Within r²SCAN, indium gallium antimonide (In2Ga5Sb7) (P1, triclinic) is found to have an a of 4.413 Å, a cell parameter along the b axis of 7.647 Å and a cell length c of 13.31 Å.

Within HSE, N at the O position (NO) (site 1 of 3) in monoclinic double perovskite MgLa2HfO6 (on 1 of 24 sublattice sites) is found to have an a of 5.660 Å, a cell parameter along the b axis of 5.792 Å, a cell length c of 9.816 Å, a mean distance between the dopant and its 2 nearest neighbours of 2.151 Å and a change in cell volume per atom of 0.462 %.

Within GGA-PBEsol, a neutral missing Sr atom (VSr) in SrCaNI (R3m, rhombohedral) (28-atom supercell, referenced to the pure elements) is found to have a formation energy E_f of 4.68 eV.

I at the Se position (ISe) in TaMo3S6Se2 (P-6m2, hexagonal) (on 1 of 8 sublattice sites) was studied in optB88-vdW (remark: doubtful: it includes the strain energy of another functional's geometry), where its substitution energy equals 0.35 eV.

Ag at the Pd position (AgPd) (site 2 of 5) in Pd-Au-Bi compound Pd12AuBi3 (P4/mmm, tetragonal) (on 1 of 24 sublattice sites) was studied in GGA-PBEsol, where its N(E) within ~0.4 eV of E_F equals 0.556 states/eV per atom.

Sc substituting for Hf in MgHfFe4 (F-43m) (1 in 4) was studied in optPBE-vdW, where its N(E) within ~0.4 eV of E_F equals 0.965 states/eV per atom, its spin polarisation in the vicinity of the Fermi level equals -6.53 %, its M_tot per cell equals 24.07 Bohr magnetons and its largest local spin magnetic moment μ_spin equals 1.673 Bohr magnetons.

A (100)-oriented film of lithium copper oxide (Li5CuO4) (slab thickness of about 10 Å, surface indexed in the ordered cell) was studied in TASK, where its EA equals 2.67 eV.

Within r²SCAN, Si at the Ti position (SiTi) in titanium indium nitride (Ti3InN) (Pm-3m, cubic) (on 1 of 24 sublattice sites) is found to have a mean distance between the dopant and its 2 nearest neighbours of 2.031 Å and a change in cell volume per atom of 0.174 %.